First-principles data

AM05 gives a Pb-for-Sc substitution (PbSc) in SrSc2O4 (space group Cmcm, no. 63) (1 out of 12) (remark: doubtful: it includes the strain energy of another functional's geometry) a substitution energy of 7.37 eV.

hybrid DFT (HSE06) gives an In-for-Au substitution (InAu) (site 1 of 3) in La2Au4Ga3Si (space group C222, no. 21) (1 out of 12) a substitution energy of 0.17 eV.

DFT (r2SCAN) predicts that a Si-for-Al substitution (SiAl) (site 1 of 3) in TiAl2 (space group Cmmm, no. 65) (1 out of 24) has a substitution energy of 0.02 eV.

hybrid DFT (HSE06) predicts that Nb substituting for V in A15 V3Pd (space group Pm-3n) (1 in 24) has a substitution energy of 0.15 eV.

hybrid DFT (HSE06) gives a Mg-for-In substitution (MgIn) (site 4 of 4) in In4Ga2N3As3 (space group P3m1, no. 156) (1 out of 16) (remark: doubtful: it includes the strain energy of another functional's geometry) a substitution energy of -1.16 eV.

DFT (PBEsol) gives an Al-for-Sn substitution (AlSn) in SnSi2As4 (space group P-42m, no. 111) (1 out of 4) a substitution energy of -0.25 eV.

hybrid DFT (HSE06) gives I substituting for Te in La3Te4 (space group I-43d) (1 in 16) a substitution energy of 0.96 eV.

DFT (LDA) gives a Cd-for-Zn substitution (CdZn) in YInZnS3 (space group Cmcm, no. 63) (1 out of 6) (remark: doubtful: it includes the strain energy of another functional's geometry) a substitution energy of 0.76 eV.

hybrid DFT (HSE06) predicts that a Cu-for-Ag substitution (CuAg) in chalcopyrite AgGaSe2 (1 out of 10) has a substitution energy of -0.10 eV.

MACE-MPA-0 (machine-learned potential) gives a Rh-for-Li substitution (RhLi) (site 2 of 2) in hexagonal LiO (1 out of 16) a substitution energy of 1.67 eV.

rev-vdW-DF2 predicts that a Cl-for-S substitution (ClS) (site 4 of 4) in Pt5S4Se3Te3 (space group P1, no. 1) (1 out of 8) (remark: doubtful: it includes the strain energy of another functional's geometry) has a substitution energy of 0.09 eV.

N12 predicts that Se substituting for S (next to 1 Cd and 3 Hg) in MgCdHg3S5 (space group R3m) (1 in 20) (remark: doubtful: it includes the strain energy of another functional's geometry) has a substitution energy of -0.04 eV.

MACE-MPA-0 (machine-learned potential) gives a W-for-Mn substitution (WMn) in CsCl-type NiMn (1 out of 16) a substitution energy of 0.80 eV.

SCAN+rVV10 gives a B-for-N substitution (BN) in AgNCO (space group R-3, no. 148) (1 out of 12) (remark: doubtful: it includes the strain energy of another functional's geometry) a substitution energy of -0.34 eV.

hybrid DFT (HSE06) gives a Ga-for-Pb substitution (GaPb) (site 1 of 5) in Pb5Sn2S5Se2 (space group Cm, no. 8) (1 out of 15) a substitution energy of 0.93 eV.

SevenNet-0 (machine-learned potential) predicts that a Co-for-Ni substitution (CoNi) (12-fold site) in TiNi12 (space group I4/mmm, no. 139) (1 out of 24) has a substitution energy of 0.16 eV.